Formula; System; Theory; Remark; Result
O2 adsorbed on Si/Ti-terminated Ti5Si3(0001); -; rev-vdW-DF2; "the program warned about an electronic state; some starts fell apart, so it may be short-lived"; "shortest O–Si bond length between adsorbate and surface 1.76 Å; shortest O–Ti bond length between adsorbate and surface 1.84 Å; O–O bond distance in the adsorbate 1.45 Å"
CH₃C(O)CC(CH₃)O on Ru/Si-terminated RuSi(110) (CsCl prototype); -; rev-vdW-DF2; -; "shortest O–Si bond length between adsorbate and surface 1.78 Å; shortest C–Ru bond length between adsorbate and surface 2.14 Å; r_max(C–C), adsorbate-internal bonds 1.50 Å; carbon–oxygen bond length in the adsorbate 1.32 Å"
O₃/a-Si₃N₄ (4.3 NH₂ nm⁻², 4.3 NH nm⁻²); undissociated, 0.86 molecules/nm²; r2SCAN+rVV10; "one small patch, and a learned potential made the glass; the surface is metastable, as it has a lower form; at best metastable, as a reacted form is lower in r2SCAN+rVV10"; "shortest bond from adsorbate O to surface Si 1.79 Å; shortest bond from adsorbate O to surface N 1.43 Å; maximum adsorption-induced O–O bond length change 0.272 Å"
SiOC(CH3)(CHC(CH3)(O)) adsorbed on Si-terminated MnP-type RhSi(011) (axes b < a < c); -; rev-vdW-DF2; -; "shortest O–Si bond length between adsorbate and surface 1.69 Å; shortest C–Si bond length between adsorbate and surface 1.97 Å; shortest Si–Rh bond length between adsorbate and surface 2.29 Å; shortest bond from adsorbate Si to surface Si 2.90 Å; r_max(C–C), adsorbate-internal bonds 1.52 Å; max. C-O bond length (adsorbate) 1.48 Å"
COOH adsorbed on the (110) facet of Mo₃Si with Si as the terminating layer; -; rev-vdW-DF2; -; "shortest O–Si bond length between adsorbate and surface 1.83 Å; shortest C–Mo bond length between adsorbate and surface 2.17 Å; shortest C–Si bond length between adsorbate and surface 2.43 Å; max. O-C bond length (adsorbate) 1.33 Å; oxygen–hydrogen bond length in the adsorbate 0.98 Å"
H2O2 adsorbed on bare NiSi(010), in the setting Pnma, whose b is the shortest axis; coverage 0.89 per nm², intact; r2SCAN+rVV10; "the thin slab distorts; the surface is metastable, as it has a lower form; at best metastable, as a reacted form is lower in r2SCAN+rVV10"; "shortest bond from adsorbate O to surface Si 1.88 Å; maximum change in O–H bond length upon adsorption 0.052 Å; maximum adsorption-induced O–O bond length change 0.019 Å"
acac adsorbed on Si-terminated NiSi2(111); acac: acetylacetonate; rev-vdW-DF2; -; "shortest O–Si bond length between adsorbate and surface 1.75 Å; r_max(C–C), adsorbate-internal bonds 1.49 Å; carbon–oxygen bond length in the adsorbate 1.31 Å"
SiHOC(CH₃)(CHC(CH₃)(O)) adsorption on Si-terminated CoSi₂(111); -; rev-vdW-DF2; -; "shortest O–Si bond length between adsorbate and surface 1.73 Å; shortest C–Co bond length between adsorbate and surface 2.26 Å; shortest C–Si bond length between adsorbate and surface 1.94 Å; shortest Si–Co bond length between adsorbate and surface 2.21 Å; shortest bond from adsorbate Si to surface Si 2.50 Å; r_max(C–C), adsorbate-internal bonds 1.52 Å"